| formula | symmetry | system | method | surface energy γ [J/m²] |
|---|---|---|---|---|
| hexagonal Sc4Nd3CaTe8 | P6_3mc, No. 186 | (10-12)-oriented surface | DFT (r2SCAN) | 0.69 |